Computed values

According to PET-OMat-S (machine-learned potential), ordered Hf2.5Zr0.5PAs (No. 38) (remark: doubtful: it relaxed to a cell whose proportions differ from the given one's by over 8%) has a mean atomic volume of 19.7 A^3/atom.
According to r2SCAN, the (001) surface of MgInBr3 (Pnma) (22.7 Å film) has a theoretical direct gap E_g,dir of 2.631 eV.